DFT results

Task: estimate the r2SCAN-D4//ωB97X-D3(BJ) result for the reactant complex of the gas-phase protolysis TaH2(CH3O)Cp2 + CH3OH → TaH(CH3O)2Cp2 + H2 (total electron spin 0) (remark: not checked against measurements).
Answer: H − H(separated reactants) at 298 K -44.1 kJ/mol

Q: What does r2SCAN-D4//ωB97X-D3(BJ) give for the reactant complex (RC) of the oxidative addition IrCl(CO)2(g) + CH3CH2I(g) → Ir(C2H5)ClI(CO)2(g) (total electron spin 0) (remark: not checked against measurements)?
A: The H − H(separated reactants) at 298 K is -91.7 kJ/mol.

Task: estimate the PW6B95-D3(BJ)//ωB97X-D3(BJ) result for the pre-reactive complex for the protonolysis reaction NiCl2 + CH3SH → Ni(CH3S)Cl + HCl in the gas phase (in the S = 1 spin state) (remark: not checked against measurements).
Answer: H − H(separated reactants) at 298 K -90.9 kJ/mol

Task: estimate the PBE0-D3(BJ)//ωB97X-D3(BJ) result for the pre-reactive complex for the protonolysis reaction TaI5 + PH3 → Ta(PH2)I4 + HI in the gas phase (total electron spin 0) (remark: not checked against measurements).
Answer: H − H(separated reactants) at 298 K -82.8 kJ/mol

Q: What does PBE0-D3(BJ)//ωB97X-D3(BJ) give for an intermediate of the gas-phase ligand exchange Ti(N(CH3)2)4 + SiH2I2 → Ti(N(CH3)2)3I + SiH2IN(CH3)2 (in the singlet state, with the new bonds and those yet to be cleaved) (remark: not checked against measurements)?
A: The H − H(separated reactants) at 298 K is -26.1 kJ/mol.

Task: estimate the PW6B95-D3(BJ)//ωB97X-D3(BJ) result for the reactant complex of the gas-phase reaction Al(CH3CH(CH3)O)(CH3)2 + SiF(OSiH3)3 → Al(CH3CH(CH3)O)(CH3)F + Si(CH3)(OSiH3)3 (singlet; second reactant: a molecular model of a fluoride; surface modeled: silica) (remark: not checked against measurements).
Answer: H − H(separated reactants) at 298 K -99.8 kJ/mol

Q: What does PW6B95-D3(BJ)//ωB97X-D3(BJ) give for the prereactive complex in the gas-phase abstraction reaction of F atoms with In(CH3)3 forming In(CH2)(CH3)2 and HF (calculated as a doublet) (remark: not checked against measurements)?
A: The H − H(separated reactants) at 298 K is -265.3 kJ/mol.

Task: estimate the ωB97M-V//ωB97X-D3(BJ) result for the post-reaction complex of the gas-phase protolysis InFI2 + HI → InI3 + HF (total electron spin 0) (remark: not checked against measurements).
Answer: H − H(separated reactants) at 298 K -109.1 kJ/mol

Task: estimate the r2SCAN-D4//ωB97X-D3(BJ) result for the reactant complex of the gas-phase insertion Pt(CH3)2(cod) + SiHCl → Pt(SiHClCH3)(CH3)(cod) (singlet; cod: 1,5-cyclooctadiene) (remark: not checked against measurements).
Answer: H − H(separated reactants) at 298 K -106.6 kJ/mol

Task: estimate the ωB97M-V//ωB97X-D3(BJ) result for the reactant complex (RC) of the gas-phase OAT reaction CoCl2 + N2O → CoOCl2 + N2 (spin-3/2 state) (remark: not checked against measurements).
Answer: H − H(separated reactants) at 298 K -27.5 kJ/mol

Q: What does PBE0-D3(BJ)//ωB97X-D3(BJ) give for an intermediate in the gas-phase ligand-exchange reaction AlH(C2H5)2 + BH3 → AlH2(C2H5) + BH2CH2CH3 (in the singlet state, with the new bonds and those yet to be cleaved) (remark: not checked against measurements)?
A: The H − H(separated reactants) at 298 K is -163.2 kJ/mol.

Q: What does r2SCAN-D4//ωB97X-D3(BJ) give for the reactant complex (RC) of the oxidative addition MoI4(g) + N2H4(g) → Mo(NH2)2I4(g) (in the S = 1 spin state) (remark: not checked against measurements)?
A: The H − H(separated reactants) at 298 K is -96.8 kJ/mol.

Task: estimate the PBE0-D3(BJ)//ωB97X-D3(BJ) result for an intermediate species formed as RhF6 and HCl undergo gas-phase protonolysis to RhClF5 and HF (quartet, whose only reacting bonds are the old Rh-F and the new H-F) (remark: not checked against measurements).
Answer: H − H(separated reactants) at 298 K -59.1 kJ/mol

Task: estimate the PBE0-D3(BJ)//ωB97X-D3(BJ) result for an intermediate of the gas-phase ligand exchange MoO2(acac)2 + BH3 → MoH(O)2(acac) + BH2OC(CH3)(CHC(CH3)(O)) (singlet, with both the old and the new bonds; acac: acetylacetonate) (remark: not checked against measurements).
Answer: H − H(separated reactants) at 298 K -54.7 kJ/mol

Q: What does PW6B95-D3(BJ)//ωB97X-D3(BJ) give for the reactant complex of the gas-phase ligand exchange Ti(CH3)Cl3 + Al(N(CH3)2)3 → Ti(N(CH3)2)(CH3)Cl2 + Al(N(CH3)2)2Cl (singlet) (remark: not checked against measurements)?
A: The H − H(separated reactants) at 298 K is -84.8 kJ/mol.

Task: estimate the PW6B95-D3(BJ)//ωB97X-D3(BJ) result for the reactant complex of the gas-phase abstraction TaH3Cp2 + Cl → TaH2Cp2 + HCl (calculated as a doublet) (remark: not checked against measurements; strong spin-orbit coupling is left out).
Answer: H − H(separated reactants) at 298 K -37.8 kJ/mol

Q: What does PBE0-D3(BJ)//ωB97X-D3(BJ) give for the reactant complex of the gas-phase reaction MoH2Cp2 + Si(OH)(CH3)(OSiH3)2 → MoH(OSi(CH3)(OSiH3)2)Cp2 + H2 (singlet; second reactant: a molecular model of a silanol beside a methyl; surface modeled: a low-k organosilicate) (remark: not checked against measurements)?
A: The H − H(separated reactants) at 298 K is -50.3 kJ/mol.

Task: estimate the PBE0-D3(BJ)//ωB97X-D3(BJ) result for the product complex of the gas-phase silylation Ni(Me-amd)2 + Si2H6 → Ni(Me-amd)(SiH3) + SiH3N(C(CH3)(NCH3))(CH3) (singlet; Me-amd: N,N'-dimethylacetamidinate) (remark: not checked against measurements).
Answer: H − H(separated reactants) at 298 K -74.4 kJ/mol

Q: What does PBE0-D3(BJ)//ωB97X-D3(BJ) give for the product complex of the gas-phase ligand exchange Mo(CH2CHCH2)Cp(CO)2 + GeH4 → MoHCp(CO)2 + GeH3CH2CHCH2 (total electron spin 0) (remark: not checked against measurements)?
A: The H − H(separated reactants) at 298 K is 10.6 kJ/mol.

Task: estimate the PBE0-D3(BJ)//ωB97X-D3(BJ) result for the reactant complex of the gas-phase ligand exchange Cu(P(CH3)3)(acac) + Si2H6 → CuH(P(CH3)3) + CH3C(O)CHC(CH3)OSiH2SiH3 (singlet; acac: acetylacetonate) (remark: not checked against measurements).
Answer: H − H(separated reactants) at 298 K -28.4 kJ/mol

Q: What does r2SCAN-D4//ωB97X-D3(BJ) give for the reactant complex of the gas-phase oxidative addition TaHCp2 + Cl2 → TaHCp2Cl2 (in the S = 1 spin state) (remark: not checked against measurements; strong spin-orbit coupling is left out)?
A: The H − H(separated reactants) at 298 K is -8.0 kJ/mol.

Q: What does PBE0-D3(BJ)//ωB97X-D3(BJ) give for the reactant complex of the gas-phase ligand exchange VOCl3 + Al(N(CH3)2)3 → VO(N(CH3)2)Cl2 + Al(N(CH3)2)2Cl (singlet) (remark: not checked against measurements)?
A: The H − H(separated reactants) at 298 K is -70.6 kJ/mol.

Task: estimate the ωB97M-V//ωB97X-D3(BJ) result for the product complex of the gas-phase reaction Zr(N(CH3)2)4 + C6H5OH → Zr(OC6H5)(N(CH3)2)3 + HN(CH3)2 (singlet; second reactant: a molecular model of a phenolic hydroxyl; surface modeled: an oxidised carbon mask, or a resist) (remark: not checked against measurements).
Answer: H − H(separated reactants) at 298 K -154.8 kJ/mol

Q: What does PW6B95-D3(BJ)//ωB97X-D3(BJ) give for the AlH2Cl···SiH3Cl product complex formed by gas-phase ligand exchange between AlHCl2 and SiH4 (total electron spin 0) (remark: not checked against measurements)?
A: The H − H(separated reactants) at 298 K is 32.1 kJ/mol.